## amorphous InGaZnO4 of low density (5.53 g/cm³), O atom (bonded to 1 In, 1 Ga and 1 Zn; 3.84 Å from the defect) at interstitial H (charge -1; as a hydroxyl; nearest metals Zn at 2.4 Å, Zn at 2.4 Å, Ga at 2.5 Å, In at 2.9 Å and Ga at 2.9 Å)
DFT (r2SCAN) results
remark: not checked against measurements; a learned potential made the glass; metals trap two of the electrons, and in HSE06 such forms are almost never as stable as charge +1; includes a lasting rearrangement of the glass; without the cell's charged background, about 0.2 eV higher per unit of positive charge; with the core hole its sign may differ
initial-state contribution to the O 1s binding energy shift from the average over O atoms in the defect-free film: 0.43 eV
initial-state oxygen 1s core-electron binding energy minus that of the same atom without the defect: 0.69 eV